Calculated properties

Q: What does r2SCAN give for Mg5Si3 [P4/ncc]?
A: The CIELAB lightness L* is 79, the color coordinate a* is 3, the CIELAB b* is -7 and the colour coordinate C* (CIELAB) is 7.

Task: estimate the r2SCAN result for tetragonal La2AgSn2 [#127].
Answer: CIELAB lightness L* 74, color coordinate a* 1, CIELAB b* 2 and colour coordinate C* (CIELAB) 3

Q: What does r2SCAN give for YMgAl2 [P4/mmm]?
A: The CIELAB lightness L* is 82, the color coordinate a* is 0.00, the CIELAB b* is -3 and the colour coordinate C* (CIELAB) is 3.

Q: What does r2SCAN give for monoclinic Y4CPSe2 [#10]?
A: The CIELAB lightness L* is 62, the color coordinate a* is -3, the CIELAB b* is 4 and the colour coordinate C* (CIELAB) is 5.